DFT results

* AgInSTe (space group I2_12_12_1): DFT-HSE06 calculated bandgap energy 1.16 eV